- uncharged aqueous species [Co(C2H2O2S)(H2O)4], octahedral, quartet, ligand bound by 1 carboxyl O and 1 thiol S; ligand, in any protonation state: thioglycolate: B3LYP-D4/C-PCM with no outer waters highest harmonic frequency 3832 cm^-1